Crystal & Space group & Case & Functional & Remark & Result \\
\hline
W$_3$Rh$_2$Pt & P3m1 & - & mBEEF & - & atomic volume 14.7 Å^3/atom \\
TiMo$_5$Si$_4$ & P4/mmm & - & HSEsol & - & atomic volume 14.0 Å^3/atom \\
Ba$_3$CaSe$_4$ & Cmmm & - & GLLB-SC & - & directionally averaged hole effective mass (harmonic mean) 0.547 m_e \\
CoMg & Pm$\bar{3}$m & - & DFT (LDA) & without LO-TO splitting & top zone-centre optical mode 316 cm-1 \\
MgZn$_3$Se$_4$ & Pm & - & GW (G0W0 from HSE06) & - & computed VBM–CBM gap 3.23 eV \\
Na$_2$ZnSiS$_4$ & I$\bar{4}$ & on the lattice of Na2ZnSiSe4 & DFT (r2SCAN) & - & avg. NN distance r$_{NN}$ 2.414 Å; mean distance d$_{avg}$ of the 2 nearest atoms from the S site 2.292 Å \\
FrCsPb2F6 & Fm-3m & - & hybrid DFT (HSE06) & doubtful: it includes the strain energy of another functional's geometry & mixing energy relative to FrPbF$_3$ and CsPbF$_3$ in the Pm$\bar{3}$m structure 0.120 meV per atom \\
CsSrCO$_3$F & P$\bar{6}$m2 & -0.75% biaxial strain in the (11-20) plane & DFT (r2SCAN) & - & ΔE vs. the undeformed cell 0.578 meV per atom; mean in-plane stress (negative in compression) -0.710 GPa \\